compound  symmetry  functional  volume [Å³/atom]
AlHf₄N₃  P6₃/mmc  PBE  13.7